DFT results

otherwise H-covered 4H-SiC(0001) with bilayer steps, reaction SiCl3CH3(g) → SiCl2CH3* + Cl* (dissociative adsorption; SiCl2CH3 goes to the C atom and Cl to the Si atom) at an atom of a step's edge and the lower terrace's nearest (bare C and bare Si), 2.62 nm² cell
functional: r2SCAN+rVV10
Si-C bond length of the newly formed bond in the product: 1.96 Å
Cl-Si bond length of the newly formed bond in the product: 2.06 Å